{"formula": "ZnO (P63mc) with Mn on 1.39% of the Zn sites (5.9×10²⁰ cm⁻³)", "case": "periodic array of neutral dopants, at the undoped r2SCAN lattice, no spin-orbit coupling", "xc": "DFT (r2SCAN)", "remark": "not checked against measurements; other states lie between the host-like edges", "energy separation of filled and empty bands in the doped crystal at the calculated k-points [eV]": 0.409}
{"formula": "3C-SiC (space group F-43m) doped with 3.0×10²¹ cm⁻³ Pb occupying 6.25% of the C sites", "case": "periodically repeated neutral dopants, lattice constants fixed at the undoped r2SCAN values, no SOC", "xc": "HSE06 on r²SCAN geometries", "remark": "not checked against measurements; the doped cell is a semimetal", "energy separation of filled and empty bands in the doped crystal at the calculated k-points [eV]": 0.000}
{"formula": "2H-WS2 (P63/mmc) with F on 6.25% of the S sites (2.3×10²¹ cm⁻³)", "case": "bulk layered crystal, periodic array of neutral dopants, at the undoped r2SCAN+rVV10 lattice, site symmetry m, no spin-orbit coupling", "xc": "TASK on r²SCAN+rVV10 geometries", "remark": "not checked against measurements; another form is close in energy, and other methods may prefer it", "energy separation of filled and empty bands in the doped crystal at the calculated k-points [eV]": 0.778}
{"formula": "rutile GeO2 (P42/mnm) with Ti at 6.25% of the Ge positions and a dopant density of 2.2 × 10²¹ /cm³", "case": "periodically repeated neutral dopants, lattice constants fixed at the undoped r2SCAN values, no SOC", "xc": "TASK on r²SCAN geometries", "remark": "not checked against measurements; other states lie between the host-like edges", "energy separation of filled and empty bands in the doped crystal at the calculated k-points [eV]": 3.089}
{"formula": "4H-SiC (P63mc) with Be on 1.56% of the Si sites (7.6×10²⁰ cm⁻³)", "case": "periodic array of neutral dopants, site beside 4 C (hexagonal), at the undoped r2SCAN lattice, site symmetry 3m, no spin-orbit coupling", "xc": "HSE06 on r²SCAN geometries", "remark": "not checked against measurements; another form is close in energy, and other methods may prefer it; its carriers are neither clearly free nor bound", "energy separation of filled and empty bands in the doped crystal at the calculated k-points [eV]": 0.198}
{"formula": "P63mc phase of GaN incorporating 1.2×10²¹ Bi atoms per cm³ in place of 2.78% of its N atoms", "case": "periodically repeated neutral dopants, lattice constants fixed at the undoped r2SCAN values, no SOC", "xc": "DFT (r2SCAN)", "remark": "not checked against measurements; other states lie between the host-like edges", "energy separation of filled and empty bands in the doped crystal at the calculated k-points [eV]": 0.934}